Task: estimate the MACE-MPA-0 (machine-learned potential) result for tetragonal Yb$_{4}$P$_{2}$O [I4/mmm] (remark: without LO-TO splitting).
Answer: highest-frequency Γ mode without LO–TO splitting 420 cm^-1

Task: estimate the MACE-MPA-0 (machine-learned potential) result for tetragonal Ti$_{2}$Ir$_{2}$In [P4/mbm] (remark: without LO-TO splitting).
Answer: highest-frequency Γ mode without LO–TO splitting 283 cm^-1

Q: What does Stillinger-Weber (force field) give for Hg6SSe2Te3 [Pmm2] (remark: without LO-TO splitting)?
A: The highest-frequency Γ mode without LO–TO splitting is 327 cm^-1.

Q: What does PBEsol give for TiNi5 [C2/m] (remark: without LO-TO splitting)?
A: The highest-frequency Γ mode without LO–TO splitting is 285 cm^-1.

Task: estimate the PET-OMat-S (machine-learned potential) result for rhombohedral Mg$_{2}$Hg$_{2}$Se$_{3}$Te [R3m] (remark: without LO-TO splitting).
Answer: highest-frequency Γ mode without LO–TO splitting 287 cm^-1

Task: estimate the MACE-MPA-0 (machine-learned potential) result for Ba2AsTaO6 [Fm-3m] (remark: without LO-TO splitting).
Answer: highest-frequency Γ mode without LO–TO splitting 719 cm^-1

Task: estimate the PBEsol result for tetragonal AgAuZnSiS$_{4}$ [I$\bar{4}$] (remark: without LO-TO splitting).
Answer: highest-frequency Γ mode without LO–TO splitting 492 cm^-1

Q: What does MACE-MPA-0 (machine-learned potential) give for trigonal Y$_{2}$ZrN$_{3}$ [P$\bar{3}$m1] (remark: without LO-TO splitting)?
A: The highest-frequency Γ mode without LO–TO splitting is 491 cm^-1.

Q: What does PET-OMat-S (machine-learned potential) give for Ru2Ge [P63/mmc] (remark: without LO-TO splitting)?
A: The highest-frequency Γ mode without LO–TO splitting is 249 cm^-1.

Task: estimate the SOGGA result for tetragonal PbZnTe$_{2}$ [P4/mmm] (remark: without LO-TO splitting).
Answer: highest-frequency Γ mode without LO–TO splitting 132 cm^-1

Task: estimate the PBEsol result for rock-salt TaC (under biaxial strain of +0.8% in the (001) plane) (remark: without LO-TO splitting).
Answer: highest-frequency Γ mode without LO–TO splitting 567 cm^-1

Q: What does PBEsol give for monoclinic CsMgAlP$_{2}$ [C2/m] (remark: without LO-TO splitting)?
A: The highest-frequency Γ mode without LO–TO splitting is 420 cm^-1.

Task: estimate the PET-OMat-S (machine-learned potential) result for orthorhombic ScRh$_{4}$Al$_{3}$ [Pmmm] (remark: without LO-TO splitting).
Answer: highest-frequency Γ mode without LO–TO splitting 329 cm^-1

Q: What does HSE06 give for CsRb3Gd4O8 [R-3m] (remark: without LO-TO splitting)?
A: The highest-frequency Γ mode without LO–TO splitting is 499 cm^-1.

Task: estimate the PET-OMAD-S+D3(BJ) (machine-learned potential) result for monoclinic CaP$_{4}$ [P2$_{1}$/c] (remark: without LO-TO splitting).
Answer: highest-frequency Γ mode without LO–TO splitting 476 cm^-1

Q: What does PBEsol give for rhombohedral MgIn$_{2}$HfO$_{6}$ [R$\bar{3}$] (remark: without LO-TO splitting)?
A: The highest-frequency Γ mode without LO–TO splitting is 689 cm^-1.

Q: What does PET-MAD-S 1.6 (machine-learned potential) give for SnGeSc4Te8 [R3m] (remark: without LO-TO splitting)?
A: The highest-frequency Γ mode without LO–TO splitting is 236 cm^-1.

Q: What does SevenNet-l3i5 (machine-learned potential) give for orthorhombic Nb$_{2}$SbO$_{7}$F [Cmmm] (remark: without LO-TO splitting)?
A: The highest-frequency Γ mode without LO–TO splitting is 804 cm^-1.

Task: estimate the rVV10 result for monoclinic C$_{10}$H$_{4}$Cl$_{4}$N$_{2}$O$_{2}$ [C2/c] (4.5 GPa) (remark: without LO-TO splitting).
Answer: highest-frequency Γ mode without LO–TO splitting 3147 cm^-1

Task: estimate the EAM (force field) result for Fe3Co3Cu4 [P3m1] (remark: without LO-TO splitting).
Answer: highest-frequency Γ mode without LO–TO splitting 300 cm^-1

Q: What does PBEsol give for trigonal Y$_{2}$Pt$_{3}$PdSn$_{2}$ [P3m1] (remark: without LO-TO splitting)?
A: The highest-frequency Γ mode without LO–TO splitting is 184 cm^-1.

Q: What does PBEsol give for trigonal RbCdBiBr$_{6}$ [P312] (remark: without LO-TO splitting)?
A: The highest-frequency Γ mode without LO–TO splitting is 160 cm^-1.

Task: estimate the PET-MAD-S 1.6+D3(BJ) (machine-learned potential) result for triclinic C$_{9}$H$_{11}$NO$_{3}$ [P1] (1 GPa) (remark: without LO-TO splitting).
Answer: highest-frequency Γ mode without LO–TO splitting 3374 cm^-1

Q: What does SevenNet-l3i5 (machine-learned potential) give for orthorhombic VMoNi$_{8}$ [Pmmm] (remark: without LO-TO splitting)?
A: The highest-frequency Γ mode without LO–TO splitting is 276 cm^-1.

Task: estimate the PET-OMAD-S (machine-learned potential) result for orthorhombic La$_{3}$Rh$_{4}$Ga$_{4}$ [Immm] (remark: doubtful: it relaxed to a cell whose proportions differ from the given one's by over 8%; without LO-TO splitting).
Answer: highest-frequency Γ mode without LO–TO splitting 237 cm^-1

Task: estimate the MACE-MPA-0 (machine-learned potential) result for hexagonal KLuO$_{2}$ [P6$_{3}$/mmc] (remark: without LO-TO splitting).
Answer: highest-frequency Γ mode without LO–TO splitting 518 cm^-1

Q: What does PET-OMat-S+D3(BJ) (machine-learned potential) give for tetragonal Mg$_{2}$HgZn$_{2}$S$_{5}$ [I$\bar{4}$m2] (remark: without LO-TO splitting)?
A: The highest-frequency Γ mode without LO–TO splitting is 397 cm^-1.

Task: estimate the PBEsol result for AuBe5-type UNi$_{5}$ (under biaxial strain of +3% in the (111) plane) (remark: without LO-TO splitting).
Answer: highest-frequency Γ mode without LO–TO splitting 398 cm^-1

Q: What does PET-MAD-S 1.6 (machine-learned potential) give for CsCdZn3As3 [Pmm2] (remark: without LO-TO splitting)?
A: The highest-frequency Γ mode without LO–TO splitting is 216 cm^-1.

Q: What does PBEsol give for cubic WCd$_{6}$ [Fm$\bar{3}$m] (remark: without LO-TO splitting)?
A: The highest-frequency Γ mode without LO–TO splitting is 188 cm^-1.

Task: estimate the MACE-MPA-0 (machine-learned potential) result for tetragonal Cs$_{2}$LaInI$_{6}$ [P4/mmm] (remark: without LO-TO splitting).
Answer: highest-frequency Γ mode without LO–TO splitting 133 cm^-1

Task: estimate the optB88-vdW result for orthorhombic CBr$_{4}$N$_{2}$S$_{3}$ [Pna2$_{1}$] (3 GPa) (remark: without LO-TO splitting).
Answer: highest-frequency Γ mode without LO–TO splitting 1298 cm^-1